Simulation summary

Q: What does harmonic transition-state theory on RPBE//rev-vdW-DF2 give for the reaction Ir(EtCp)(CO)2* + O* → Ir(cyclo[C(CHCH3)CHCHCHCH])(CO)2* + OH* on Ir(111) precovered with 7.4 O per nm² (A = 1.61 nm²) (remark: may be too fast, as any rise to the separated fragments isn't counted)?
A: The log10 of the forward rate constant in site⁻¹ s⁻¹ at 200 °C and unit coverages is -1.7, the log10 of the forward rate constant in site⁻¹ s⁻¹ at 300 °C and unit coverages is 0.8 and the log10 of the forward rate constant in site⁻¹ s⁻¹ at 400 °C and unit coverages is 2.6.

Q: What does harmonic transition-state theory on rev-vdW-DF2 give for C₂H₄(a) → CH₂CH(a) + H(a) on Ti₅Si₃(0001)-Si/Ti (remark: this method missed its lab check on barriers; the program warned about an electronic state)?
A: The decadic logarithm of the forward rate coefficient in s⁻¹ at 200 °C is 6.7, the decadic logarithm of the forward rate coefficient in s⁻¹ at 300 °C is 7.8, the decadic logarithm of the forward rate coefficient in s⁻¹ at 400 °C is 8.6, the log₁₀(k_−1/s⁻¹), reverse step, per site with θ = 1 for each reacting adsorbate, T = 300 °C is -2.7 and the log10 of the reactive uptake coefficient per gas-surface collision at T = 300 °C is 0.0.

Q: What does harmonic transition-state theory on rev-vdW-DF2 give for Si₂H₆* → 2 SiH₃* at the Ni/Si-terminated NiSi(111) surface covered beforehand by 8.6 CO per square nanometre (A = 1.16 nm²) (remark: this method missed its lab check on clean surfaces' barriers; the surface itself rearranges; the saddle has no imaginary mode on a rigid slab; the layer rearranges into a higher form than its reference, and a lower one may exist; DFT didn't follow the whole path)?
A: The decadic logarithm of the forward rate coefficient in s⁻¹ at 200 °C is -10.8, the decadic logarithm of the forward rate coefficient in s⁻¹ at 300 °C is -7.2 and the decadic logarithm of the forward rate coefficient in s⁻¹ at 400 °C is -4.6.

Task: estimate the harmonic transition-state theory on r²SCAN+rVV10//rev-vdW-DF2 result for the reaction Rh(acac)(cod)* + O* → Rh(cod)* + CH3C(O)2CHC(CH3)O* on Rh(211) (acac: acetylacetonate, cod: 1,5-cyclooctadiene) (remark: the same calculation in rev-vdW-DF2 missed its lab check on barriers; the path may rise further; a lower path, on which other bonds change too, may exist; the barrier may be far too high, as the path may not begin at the reactant's lowest pose; only an estimate, as no saddle converged; the slab's lower magnetic state isn't used).
Answer: log10 of the forward rate constant in site⁻¹ s⁻¹ at 200 °C and unit coverages -8.9, log10 of the forward rate constant in site⁻¹ s⁻¹ at 300 °C and unit coverages -5.3, log10 of the forward rate constant in site⁻¹ s⁻¹ at 400 °C and unit coverages -2.8 and log₁₀(k_−1/s⁻¹), reverse step, per site with θ = 1 for each reacting adsorbate, T = 300 °C -4.8

Task: estimate the harmonic transition-state theory on r²SCAN+rVV10//rev-vdW-DF2 result for the reaction Ru(EtCp)2* + O* → Ru(EtCp)* + cyclo[C(CH2CH3)(O)CHCHCHCH]* on Ru(10-15) precovered with 5.9 O per nm² (A = 1.69 nm²) (remark: the same calculation in rev-vdW-DF2 missed its lab check on clean surfaces' barriers; the layer rearranges into a higher form than its reference, and a lower one may exist; an adsorbate's ring lies on the surface, and has nearly left its metal; an adsorbed state may be short-lived; the search may have missed a lower arrangement of the layer; only an estimate, as no saddle converged; may be too fast, as any rise to the separated fragments isn't counted).
Answer: log10 of the forward rate constant in site⁻¹ s⁻¹ at 200 °C and unit coverages -11.6, log10 of the forward rate constant in site⁻¹ s⁻¹ at 300 °C and unit coverages -7.0 and log10 of the forward rate constant in site⁻¹ s⁻¹ at 400 °C and unit coverages -3.8

Q: What does harmonic transition-state theory on r²SCAN+rVV10//rev-vdW-DF2 give for the dissociation step SiICH₃(a) → CH₃(a) + SiI(a) on the Si-terminated C49-TiSi₂(021) slab (bulk cell with a < c < b) (remark: the same calculation in rev-vdW-DF2 missed its lab check on barriers)?
A: The decadic logarithm of the forward rate coefficient in s⁻¹ at 200 °C is -0.8, the decadic logarithm of the forward rate coefficient in s⁻¹ at 300 °C is 1.6, the decadic logarithm of the forward rate coefficient in s⁻¹ at 400 °C is 3.3 and the log₁₀(k_−1/s⁻¹), reverse step, per site with θ = 1 for each reacting adsorbate, T = 300 °C is -2.7.

Task: estimate the harmonic transition-state theory on optB88-vdW//rev-vdW-DF2 result for the transfer of one hydrogen atom from BH₃* to the surface, leaving BH₂*, on Mo(110) initially covered with 2.3 Cp rings/nm² (A = 1.75 nm²) (remark: the same calculation in rev-vdW-DF2 missed its lab check on clean surfaces' barriers; the barrier may be too high, as the path starts above the reactants' lowest state).
Answer: decadic logarithm of the forward rate coefficient in s⁻¹ at 200 °C 8.2, decadic logarithm of the forward rate coefficient in s⁻¹ at 300 °C 9.1, decadic logarithm of the forward rate coefficient in s⁻¹ at 400 °C 9.8 and log₁₀(k_−1/s⁻¹), reverse step, per site with θ = 1 for each reacting adsorbate, T = 300 °C 7.7

Q: What does harmonic transition-state theory on r²SCAN+rVV10//rev-vdW-DF2 give for formation of cyclo[C(O)CCH₂CH₂CHCCH₂CH₂]* and H* from cyclo[C(O)CH₂CH₂CCHCH₂CH₂CH]* on the Pt(111) facet (remark: the same calculation in rev-vdW-DF2 missed its lab check on barriers)?
A: The decadic logarithm of the forward rate coefficient in s⁻¹ at 200 °C is 9.5, the decadic logarithm of the forward rate coefficient in s⁻¹ at 300 °C is 10.1, the decadic logarithm of the forward rate coefficient in s⁻¹ at 400 °C is 10.6 and the log₁₀(k_−1/s⁻¹), reverse step, per site with θ = 1 for each reacting adsorbate, T = 300 °C is 6.7.

Task: estimate the harmonic transition-state theory on optB88-vdW//rev-vdW-DF2 result for the reaction Al(N(CH3)2)3* → Al(N(CH3)2)2* + N(CH3)2* on Al/Ni-terminated NiAl(110) precovered with 2.4 acac per nm² (1.64 nm² cell, acac: acetylacetonate) (remark: the same calculation in rev-vdW-DF2 missed its lab check on clean surfaces' barriers; may be too fast, as any rise to the separated fragments isn't counted).
Answer: decadic logarithm of the forward rate coefficient in s⁻¹ at 200 °C 4.4, decadic logarithm of the forward rate coefficient in s⁻¹ at 300 °C 5.9, decadic logarithm of the forward rate coefficient in s⁻¹ at 400 °C 6.9 and log10(reaction probability per collision from the gas) at 300 °C, site blocking by the layer ignored -9.9

Q: What does harmonic transition-state theory on rev-vdW-DF2 give for the reaction Al(CH3CH(CH2)CH3)2(Me-amd)* → Al(CH3CH(CH2)CH3)2* + Me-amd* on Al/Ru-terminated RuAl(110) (Me-amd: N,N'-dimethylacetamidinate) (remark: this method missed its lab check on barriers)?
A: The decadic logarithm of the forward rate coefficient in s⁻¹ at 200 °C is 8.8, the decadic logarithm of the forward rate coefficient in s⁻¹ at 300 °C is 9.7, the decadic logarithm of the forward rate coefficient in s⁻¹ at 400 °C is 10.4, the log₁₀(k_−1/s⁻¹), reverse step, per site with θ = 1 for each reacting adsorbate, T = 300 °C is 7.7 and the log10 of the reactive uptake coefficient per gas-surface collision at T = 300 °C is 0.0.

Q: What does harmonic transition-state theory on r²SCAN+rVV10//rev-vdW-DF2 give for the reaction P(CH₃)₃* → P(CH₃)₂* + CH₃* on Al/Cu-terminated θ-CuAl₂(101) (remark: the same calculation in rev-vdW-DF2 missed its lab check on barriers)?
A: The decadic logarithm of the forward rate coefficient in s⁻¹ at 200 °C is -7.0, the decadic logarithm of the forward rate coefficient in s⁻¹ at 300 °C is -3.6, the decadic logarithm of the forward rate coefficient in s⁻¹ at 400 °C is -1.1, the log₁₀(k_−1/s⁻¹), reverse step, per site with θ = 1 for each reacting adsorbate, T = 300 °C is -6.3 and the log10 of the reactive uptake coefficient per gas-surface collision at T = 300 °C is -7.8.

Q: What does harmonic transition-state theory on RPBE//rev-vdW-DF2 give for the reaction SiH3CH3* → SiH2CH3* + H* on Si-terminated hexagonal MoSi2(10-11) (remark: the reactant is unbound in this method, so this means little)?
A: The decadic logarithm of the forward rate coefficient in s⁻¹ at 200 °C is 4.9, the decadic logarithm of the forward rate coefficient in s⁻¹ at 300 °C is 6.1 and the decadic logarithm of the forward rate coefficient in s⁻¹ at 400 °C is 6.9.

Q: What does harmonic transition-state theory on optB88-vdW//rev-vdW-DF2 give for the reaction Si3H8* → SiH3SiH2* + SiH3* on Si-terminated IrSi(011) (axes b < a < c) precovered with 4.4 PF3 per nm² (A = 1.57 nm²) (remark: the same calculation in rev-vdW-DF2 missed its lab check on clean surfaces' barriers; further bonds break past the saddle)?
A: The decadic logarithm of the forward rate coefficient in s⁻¹ at 200 °C is -10.3, the decadic logarithm of the forward rate coefficient in s⁻¹ at 300 °C is -6.7, the decadic logarithm of the forward rate coefficient in s⁻¹ at 400 °C is -4.3 and the log10(reaction probability per collision from the gas) at 300 °C, site blocking by the layer ignored is -18.8.

Task: estimate the harmonic transition-state theory on RPBE//rev-vdW-DF2 result for the reaction CoCp(CO)2* → Co(cyclo[CCHCHCHCH])(CO)2* + H* on Si-terminated CoSi2(111) precovered with 6.1 I per nm² (1.49 nm² cell) (remark: the layer rearranges into a higher form than its reference, and a lower one may exist; the search may have missed a lower arrangement of the layer; may be too fast, as any rise to the separated fragments isn't counted; the reactant is unbound in this method, so this means little).
Answer: decadic logarithm of the forward rate coefficient in s⁻¹ at 200 °C -21.9, decadic logarithm of the forward rate coefficient in s⁻¹ at 300 °C -16.0 and decadic logarithm of the forward rate coefficient in s⁻¹ at 400 °C -11.9

Q: What does harmonic transition-state theory on optB88-vdW//rev-vdW-DF2 give for CHCHCHCHCCHCH(ads) → CHCHCCHCCHCH(ads) + H(ads) on Al/Cu-terminated η2-CuAl(001) in the b < c < a axis setting (remark: the same calculation in rev-vdW-DF2 missed its lab check on barriers)?
A: The decadic logarithm of the forward rate coefficient in s⁻¹ at 200 °C is 4.3, the decadic logarithm of the forward rate coefficient in s⁻¹ at 300 °C is 5.9, the decadic logarithm of the forward rate coefficient in s⁻¹ at 400 °C is 7.1 and the log₁₀(k_−1/s⁻¹), reverse step, per site with θ = 1 for each reacting adsorbate, T = 300 °C is 3.3.

Q: What does harmonic transition-state theory on r²SCAN+rVV10//rev-vdW-DF2 give for the reaction Hf(MeCp)2(NH)* → Hf(MeCp)2* + NH* on Hf/N-terminated HfN(100) (remark: the same calculation in rev-vdW-DF2 missed its lab check on barriers; an adsorbate's ring lies on the surface, and has nearly left its metal; the barrier may be far too high, as the path may not begin at the reactant's lowest pose)?
A: The decadic logarithm of the forward rate coefficient in s⁻¹ at 200 °C is -11.9, the decadic logarithm of the forward rate coefficient in s⁻¹ at 300 °C is -7.5 and the decadic logarithm of the forward rate coefficient in s⁻¹ at 400 °C is -4.5.

Task: estimate the harmonic transition-state theory on rev-vdW-DF2 result for the reaction Ni(CH2CHCH2)(Cp)* → Ni(CH2CCH2)(Cp)* + H* on Si-terminated NiSi2(111) precovered with 2.6 N(CH3)2 per nm² (A = 1.15 nm²) (remark: this method missed its lab check on clean surfaces' barriers; may be too fast, as any rise to the separated fragments isn't counted).
Answer: decadic logarithm of the forward rate coefficient in s⁻¹ at 200 °C -1.8, decadic logarithm of the forward rate coefficient in s⁻¹ at 300 °C 1.0, decadic logarithm of the forward rate coefficient in s⁻¹ at 400 °C 2.9 and log10(reaction probability per collision from the gas) at 300 °C, site blocking by the layer ignored -6.9

Task: estimate the harmonic transition-state theory on RPBE//rev-vdW-DF2 result for the reaction CH3N(CH3)CH2CH2NCH* → CH3N(CH3)CH2CH2N* + CH* on Al-terminated Ni2Al3(10-11).
Answer: decadic logarithm of the forward rate coefficient in s⁻¹ at 200 °C 0.7, decadic logarithm of the forward rate coefficient in s⁻¹ at 300 °C 2.9, decadic logarithm of the forward rate coefficient in s⁻¹ at 400 °C 4.5 and log₁₀(k_−1/s⁻¹), reverse step, per site with θ = 1 for each reacting adsorbate, T = 300 °C -10.5

Q: What does harmonic transition-state theory on rev-vdW-DF2 give for the elementary step CH₂CHCH₂(ads) → CH₂CHCH(ads) + H(ads) on SiCl-precovered (5.7 nm⁻²) δ-Ni₂Si(100) with Ni termination, indexed in the b < a < c setting (A = 1.05 nm²) (remark: this method missed its lab check on clean surfaces' barriers; the layer rearranges into a higher form than its reference, and a lower one may exist)?
A: The decadic logarithm of the forward rate coefficient in s⁻¹ at 200 °C is -0.3, the decadic logarithm of the forward rate coefficient in s⁻¹ at 300 °C is 2.1, the decadic logarithm of the forward rate coefficient in s⁻¹ at 400 °C is 3.7 and the log₁₀(k_−1/s⁻¹), reverse step, per site with θ = 1 for each reacting adsorbate, T = 300 °C is 5.5.

Q: What does harmonic transition-state theory on r²SCAN+rVV10//rev-vdW-DF2 give for the SiH₃N(CH₃)₂* → SiH₂N(CH₃)₂* + H* step on Si-terminated TaSi₂(10-12) at a CH₃ precoverage of 7.9 nm⁻² (A = 1.53 nm²) (remark: the same calculation in rev-vdW-DF2 missed its lab check on clean surfaces' barriers; the surface itself rearranges; an adsorbed state may be short-lived; it may split as it lands; the layer has a lower arrangement that the search missed; may be too fast, as any rise to the separated fragments isn't counted)?
A: The decadic logarithm of the forward rate coefficient in s⁻¹ at 200 °C is 0.8, the decadic logarithm of the forward rate coefficient in s⁻¹ at 300 °C is 2.3 and the decadic logarithm of the forward rate coefficient in s⁻¹ at 400 °C is 3.3.

Task: estimate the harmonic transition-state theory on optB88-vdW//rev-vdW-DF2 result for Rh(CH₂CHCH₂)(CO)₂* → Rh(CH₂CHCH)(CO)₂* + H* on Al/Rh-terminated RhAl(110) with 2.0 preadsorbed CH₂CHCH₂ per nm² (A = 1.01 nm²) (remark: the same calculation in rev-vdW-DF2 missed its lab check on clean surfaces' barriers; may be too fast, as any rise to the separated fragments isn't counted).
Answer: decadic logarithm of the forward rate coefficient in s⁻¹ at 200 °C 3.4, decadic logarithm of the forward rate coefficient in s⁻¹ at 300 °C 5.1, decadic logarithm of the forward rate coefficient in s⁻¹ at 400 °C 6.4 and log10(reaction probability per collision from the gas) at 300 °C, site blocking by the layer ignored 0.0

Task: estimate the harmonic transition-state theory on RPBE//rev-vdW-DF2 result for the reaction Si2H6* → SiH3SiH2* + H* on Co/Si-terminated CoSi(100) precovered with 0.6 iPr-dad per nm² (1.56 nm² cell, iPr-dad: 1,4-diisopropyl-1,4-diazabutadiene) (remark: it may split as it lands).
Answer: decadic logarithm of the forward rate coefficient in s⁻¹ at 200 °C 10.1, decadic logarithm of the forward rate coefficient in s⁻¹ at 300 °C 10.6 and decadic logarithm of the forward rate coefficient in s⁻¹ at 400 °C 10.9

Task: estimate the harmonic transition-state theory on r²SCAN+rVV10//rev-vdW-DF2 result for bond scission in SiF₃I* yielding SiF₂I* + F* on Si-terminated HfSi(210) (axes chosen so that b < c < a) (remark: the same calculation in rev-vdW-DF2 missed its lab check on barriers; only an estimate, as no saddle converged).
Answer: decadic logarithm of the forward rate coefficient in s⁻¹ at 200 °C 6.9, decadic logarithm of the forward rate coefficient in s⁻¹ at 300 °C 7.7, decadic logarithm of the forward rate coefficient in s⁻¹ at 400 °C 8.3, log₁₀(k_−1/s⁻¹), reverse step, per site with θ = 1 for each reacting adsorbate, T = 300 °C -4.5 and log10 of the reactive uptake coefficient per gas-surface collision at T = 300 °C -2.3

Q: What does harmonic transition-state theory on optB88-vdW//rev-vdW-DF2 give for the reaction SiH₂F₂* → SiHF₂* + H* on Si-terminated ZrSi₂(021) (axes c < a < b) (remark: the same calculation in rev-vdW-DF2 missed its lab check on barriers; DFT didn't follow the whole path)?
A: The decadic logarithm of the forward rate coefficient in s⁻¹ at 200 °C is 9.6, the decadic logarithm of the forward rate coefficient in s⁻¹ at 300 °C is 10.0, the decadic logarithm of the forward rate coefficient in s⁻¹ at 400 °C is 10.3, the log₁₀(k_−1/s⁻¹), reverse step, per site with θ = 1 for each reacting adsorbate, T = 300 °C is 1.3 and the log10 of the reactive uptake coefficient per gas-surface collision at T = 300 °C is -3.1.